[r2SCAN+rVV10] ordered BiI0.5Br0.5 (space group C2/m): D_calc = 6.81 g/cm3, formation energy with respect to competing phases = 19 meV/atom, cohesion energy = 2.43 eV atom⁻¹
[r2SCAN+U] Cr2O3F (space group Pc): D_calc = 4.81 g/cm3, formation energy with respect to competing phases = 38 meV/atom
[r2SCAN+U] LiMnFe2O4 (space group P1): D_calc = 5.01 g/cm3, formation energy with respect to competing phases = 25 meV/atom
[r2SCAN+U] LiFeCrNbO6 (space group R3): D_calc = 4.90 g/cm3
[r2SCAN+D3] I2O5 (space group P-1): D_calc = 4.94 g/cm3; vs experiment: I2O5 (P21/c): density 4.98 g/cm³ (298 K)
[r2SCAN+rVV10] Ta2VS6 (space group Cm): D_calc = 5.82 g/cm3, formation energy with respect to competing phases = 17 meV/atom, cohesion energy = 5.62 eV atom⁻¹
[r²SCAN] WOCl4 (space group I4): D_calc = 3.75 g/cm3, formation energy with respect to competing phases = -32 meV/atom, cohesion energy = 4.06 eV atom⁻¹; vs experiment: density 3.95 g/cm³ (tetragonal)
[r2SCAN+U] Ba2CrWO6 (space group I4/mmm): D_calc = 7.30 g/cm3